| formula | symmetry | theory | V_zz at the Y nucleus [×10²¹ V/m²] | EFG asymmetry parameter η at the Y site | V_zz at the Ru nucleus [×10²¹ V/m²] | EFG asymmetry parameter η at the Ru site | magnitude of e²qQ/h at the Ru site [MHz] | frequency of the uppermost Ru NQR line [MHz] |
|---|---|---|---|---|---|---|---|---|
| AuCRuY₂ | P4/mmm | r2SCAN meta-GGA | -14.6 | 0.44 | -32.9 | 0.00 | 366 | 110 |